Calculated properties

compound; space group; case; functional; remark; result
rhombohedral MgZn4S4Se; No. 160; ε_biax = +3% in the (0001) plane; PBEsol; -; "energy relative to the unstrained cell 15.01 meV/atom; mean in-plane stress, positive in tension 3.771 GPa"
trigonal Sn2PtS4Se2; No. 156; -; rVV10; -; volume 23.0 Å³/atom
monoclinic RbK2InCl4; No. 10; ε_biax = +1.5% in the (001) plane; r2SCAN; -; "energy relative to the unstrained cell 0.976 meV/atom; mean in-plane stress, positive in tension 0.310 GPa"
pseudocubic Si3P4; P-43m; -; PBEsol; doubtful: the gap is so narrow that the bands may be inverted; electron effective mass 0.37 m_e
rhombohedral Hf2V3Ni; No. 166; with the lattice vectors of Ta2V3Ni; PET-OMat-S (machine-learned potential); without LO-TO splitting; highest zone-center phonon 355 cm-1
tetragonal Rb2TiBr4Cl2; No. 139; -; HSE06; -; computed band gap 2.54 eV
rhombohedral NaLaTi2O6; No. 146; -; SevenNet-l3i5 (machine-learned potential); -; bulk modulus 124 GPa
Ni3Pb; Pm-3m; on the lattice of Pt3Pb; r2SCAN; -; "density of states within about 0.2 eV of the Fermi level 0.664 states/eV per atom; mean Fermi velocity 3.347 10⁵ m/s; spin polarisation near the Fermi level -27.13 %; largest spin moment on one atom 0.642 μB"
orthorhombic TiTaPtAl5; No. 25; -; r2SCAN; -; resistivity at 300 K 26.3 μΩ cm
hexagonal Ti4InC2P; No. 187; -; PBEsol; without LO-TO splitting; highest zone-center phonon 622 cm-1
tetragonal MgPbSSe; No. 123; with the lattice vectors of MgCdSSe; WC; without LO-TO splitting; highest zone-center phonon 271 cm-1
hexagonal WSn; No. 191; with the lattice vectors of VSn; PBEsol; -; computed band gap 0.00 eV
tetragonal TiHfCu2Ge4; No. 99; -; HSE06; -; density of states within about 0.2 eV of the Fermi level 0.361 states/eV per atom
tetragonal Co4GeSi; No. 123; with the lattice vectors of Pt4GeSi; MS0; -; "density of states within about 0.2 eV of the Fermi level 0.537 states/eV per atom; spin polarisation near the Fermi level 19.23 %; largest spin moment on one atom 1.428 μB"
monoclinic Au2HgGeS2Se2; No. 5; -; HSE06; -; electron effective mass 0.47 m_e
monoclinic Si2SSe3; No. 5; with the lattice vectors of Ge2SSe3; r2SCAN+D3(BJ)-ATM; -; computed smallest direct gap 2.869 eV
Y2Cu2Ga; Cmmm; -; PBEsol; -; volume 19.3 Å³/atom
monoclinic HfZr2Ti6CN2; No. 8; -; AM05; -; formation energy -0.95 eV/atom
V6GeSn5; P3m1; -; LDA; doubtful; "density of states within about 0.4 eV of the Fermi level 0.867 states/eV per atom; spin polarisation near the Fermi level -0.93 %; largest spin moment on one atom 1.414 μB"
trigonal Al2In2P3As; No. 156; -; HSEsol; -; computed smallest direct gap 2.084 eV
trigonal InGa3P3Sb; No. 156; -; PBEsol; doubtful; lattice thermal conductivity along the c axis at 300 K 13.87 W/(m K)
tetragonal HfTaNb2N4; No. 99; -; r2SCAN; -; "lattice constant a 3.102 Å; lattice constant c 9.090 Å; density 11.42 g/cm³; mean distance to the nearest neighbour 2.207 Å"
cubic MgPbF6; No. 225; -; r2SCAN; without LO-TO splitting; highest zone-center phonon 614 cm-1
tetragonal CuTl3P2Te2; No. 115; with the lattice vectors of CuIn3P2Te2; r2SCAN; -; "mean distance to the nearest neighbour 2.561 Å; mean distance from the Tl site to its 4 nearest neighbours 2.671 Å"
tetragonal TiTa2W5; No. 139; -; PBEsol; -; "lowest optical phonon at the zone centre (negative if imaginary) 135.3 cm⁻¹; resistivity from phonons at 300 K (in the basal plane) 7.633 μΩ cm; resistivity from phonons at 300 K (along c) 7.268 μΩ cm; electron-phonon coupling constant λ 0.400; electrons' mean free path at 300 K 10.11 nm"
tetragonal Ba2RuRhSn2; No. 115; -; r2SCAN; -; bulk modulus 37 GPa
tetragonal YNbGe; No. 129; -; r2SCAN; -; lowest optical phonon at the zone centre (negative if imaginary) 111.1 cm⁻¹
tetragonal NiAu3; No. 123; -; r2SCAN; -; "lattice constant a 2.925 Å; lattice constant c 7.354 Å; density 17.15 g/cm³; mean distance to the nearest neighbour 2.700 Å"
tetragonal InAlSb2; No. 115; -; PBEsol; -; volume 31.9 Å³/atom
Ba2Sr2Li3AgAs4; Imm2; -; r2SCAN; doubtful; static dielectric constant 21.2
orthorhombic WNiB; No. 63; with the lattice vectors of TaNiB; PBEsol; -; "electron-phonon coupling constant λ 0.363; electrons' mean free path at 300 K 6.076 nm"
orthorhombic Mg3SSeTe; No. 44; -; HSE06; -; computed band gap 2.79 eV